* Sr4Ir4AlSnSi2 in I4mm: DFT (LDA) (remark: doubtful: it includes the strain energy of another functional's geometry) energy of mixing from Sr2Ir2AlSi and Sr2Ir2SnSi in the P4mm structure 1.818 meV/atom